| compound | system | method | remark | result |
|---|---|---|---|---|
| OH adsorbate layer on the Si termination of ZrSi₂(021) (axis convention c < a < b) | supercell area of 0.92 nm² | optB88-vdW//rev-vdW-DF2 | not checked against measurements; lies above a mixture of thinner and denser layers in rev-vdW-DF2 | mean formation energy per adsorbate at 6.6 per nm², against H₂O(g) and H₂(g) -1.24 eV |
| adsorbed Si atoms on the Ni-terminated δ-Ni₂Si(100) facet (b < a < c setting) | supercell area of 1.05 nm² | optB88-vdW//rev-vdW-DF2 | not checked against measurements; the surface itself rearranges; at best metastable in rev-vdW-DF2 | mean formation energy per adsorbate at 21.0 per nm², against SiH₄(g) and H₂(g) 0.01 eV |
| adlayer of Cp on Mo/N-terminated β-Mo2N(001) | supercell area of 1.62 nm² | optB88-vdW//rev-vdW-DF2 | not checked against measurements | mean formation energy per adsorbate at 0.6 per nm², against CH₄(g) and H₂(g) 3.87 eV; mean formation energy per adsorbate at 1.2 per nm², against CH₄(g) and H₂(g) 3.89 eV; mean formation energy per adsorbate at 1.9 per nm², against CH₄(g) and H₂(g) 3.90 eV; mean formation energy per adsorbate at 2.5 per nm², against CH₄(g) and H₂(g) 4.03 eV; mean formation energy per adsorbate at 3.1 per nm², against CH₄(g) and H₂(g) 4.14 eV; mean formation energy per adsorbate at 3.7 per nm², against CH₄(g) and H₂(g) 4.26 eV |
| an adlayer of atomic N on Sc/Si-terminated ScSi(010) (axes c < a < b) | 1.16 nm² cell | rev-vdW-DF2 | not checked against measurements; the surface itself rearranges; lies above a mixture of thinner and denser layers in rev-vdW-DF2 | mean formation energy per adsorbate at 6.9 per nm², against N₂(g) -1.18 eV; mean formation energy per adsorbate at 8.6 per nm², against N₂(g) -1.27 eV |
| CN adlayer on the Si-terminated MoSi₂(112) surface (tetragonal phase) | supercell area of 1.24 nm² | rev-vdW-DF2 | not checked against measurements; the surface itself rearranges; lies above a mixture of thinner and denser layers in rev-vdW-DF2; may be far too high, as forms that rebuild the surface were set aside | mean formation energy per adsorbate at 12.9 per nm², referenced to CH₄(g), NH₃(g) and H₂(g) 2.87 eV |
| adlayer of SiH₃ on the Si termination of NbSi₂(10-12) | supercell area of 1.53 nm² | RPBE//rev-vdW-DF2 | not checked against measurements; at best metastable in rev-vdW-DF2; lies above a mixture of thinner and denser layers in rev-vdW-DF2 | mean formation energy per adsorbate at 9.1 per nm², against SiH₄(g) and H₂(g) 0.41 eV |
| Me-amd/Ru(10-11) adlayer system | 1.59 nm² cell, Me-amd: N,N'-dimethylacetamidinate | RPBE//rev-vdW-DF2 | not checked against measurements | mean formation energy per adsorbate at 0.6 per nm², referenced to CH₄(g), NH₃(g) and H₂(g) 4.51 eV; mean formation energy per adsorbate at 1.3 per nm², referenced to CH₄(g), NH₃(g) and H₂(g) 4.67 eV; mean formation energy per adsorbate at 1.9 per nm², referenced to CH₄(g), NH₃(g) and H₂(g) 4.80 eV; mean formation energy per adsorbate at 2.5 per nm², referenced to CH₄(g), NH₃(g) and H₂(g) 4.94 eV; mean formation energy per adsorbate at 3.2 per nm², referenced to CH₄(g), NH₃(g) and H₂(g) 5.14 eV; mean formation energy per adsorbate at 3.8 per nm², referenced to CH₄(g), NH₃(g) and H₂(g) 5.70 eV |
| an adlayer of BH on Pt(111) | 1.29 nm² cell | optB88-vdW//rev-vdW-DF2 | the surface itself rearranges; at best metastable in rev-vdW-DF2 | mean formation energy per adsorbate at 21.8 per nm², against BH₃(g) and H₂(g) -1.06 eV; mean formation energy per adsorbate at 22.5 per nm², against BH₃(g) and H₂(g) -1.03 eV |
| surface-bound Al(CH₃) on the (211) facet of rhodium | supercell area of 1.07 nm² | RPBE//rev-vdW-DF2 | not checked against measurements | adsorbate formation energy averaged over the layer, 0.9 nm⁻², with chemical potentials set by Al(s), CH₄(g) and H₂(g) -1.48 eV; adsorbate formation energy averaged over the layer, 3.7 nm⁻², with chemical potentials set by Al(s), CH₄(g) and H₂(g) -1.40 eV; adsorbate formation energy averaged over the layer, 5.6 nm⁻², with chemical potentials set by Al(s), CH₄(g) and H₂(g) -1.18 eV; adsorbate formation energy averaged over the layer, 7.5 nm⁻², with chemical potentials set by Al(s), CH₄(g) and H₂(g) -0.96 eV; adsorbate formation energy averaged over the layer, 8.4 nm⁻², with chemical potentials set by Al(s), CH₄(g) and H₂(g) -0.88 eV; adsorbate formation energy averaged over the layer, 9.4 nm⁻², with chemical potentials set by Al(s), CH₄(g) and H₂(g) -0.76 eV |
| adsorbed layer of O atoms on N/Ti-terminated TiN(100) | supercell area of 1.07 nm² | optB88-vdW//rev-vdW-DF2 | not checked against measurements; may be far too high, as forms that rebuild the surface were set aside | mean formation energy per adsorbate at 7.5 per nm², against O₂(g) -2.48 eV |
| an adlayer of atomic F on Co/Si-terminated CoSi2(110) | 1.21 nm² cell | RPBE//rev-vdW-DF2 | not checked against measurements; the surface itself rearranges; lies above a mixture of thinner and denser layers in rev-vdW-DF2 | mean formation energy per adsorbate at 7.4 per nm², against F₂(g) -3.47 eV |
| an adlayer of atomic F on Mo(111) | 1.2 nm² cell | optB88-vdW//rev-vdW-DF2 | the surface itself rearranges; at best metastable in rev-vdW-DF2; may be far too high, as forms that rebuild the surface were set aside | mean formation energy per adsorbate at 21.6 per nm², against F₂(g) -3.39 eV |
| CH₃C-covered Al/Rh-terminated RhAl(110) | supercell area of 1.01 nm² | r²SCAN+rVV10//rev-vdW-DF2 | not checked against measurements; at best metastable in rev-vdW-DF2; a forced packing, past saturation | mean formation energy per adsorbate at 11.9 per nm², against CH₄(g) and H₂(g) 3.52 eV |
| Cl adlayer on the Si-terminated t-WSi₂(112) surface | supercell area of 1.24 nm² | rev-vdW-DF2 | not checked against measurements | mean formation energy per adsorbate at 0.8 per nm², against Cl₂(g) -2.40 eV; mean formation energy per adsorbate at 3.2 per nm², against Cl₂(g) -2.35 eV; mean formation energy per adsorbate at 4.8 per nm², against Cl₂(g) -2.30 eV |
| phosphorus adatom layer on the aluminum-terminated (001) surface of θ-CuAl₂ | supercell area of 1.46 nm² | RPBE//rev-vdW-DF2 | not checked against measurements | mean formation energy per adsorbate at 0.7 per nm², against PH₃(g) and H₂(g) -1.28 eV |
| atomic H adlayer on Si-terminated TaSi₂(10-12) | supercell area of 1.53 nm² | r²SCAN+rVV10//rev-vdW-DF2 | not checked against measurements; the surface itself rearranges; at best metastable in rev-vdW-DF2 | mean formation energy per adsorbate at 23.6 per nm², against H₂(g) -0.09 eV |